Simulation summary

- amorphous InGaZnO4, O atom (of those within 4 Å) whose 1s level changes most at an O vacancy (charge 0): r2SCAN with a full core hole (remark: such values missed their lab check; a learned potential made the glass; some sites may ionize in a larger cell; some sites include a lasting rearrangement of the glass) shift of the centroid of the O K-edge absorption (relative to the same atom without the defect, mean over the 5 sites where it's bonded to 1 In, 1 Ga and 2 Zn) -0.22 eV, O K-edge absorption centroid shift relative to the same atom without the defect, averaged over the 4 sites coordinated by 1 In and 3 Zn -0.29 eV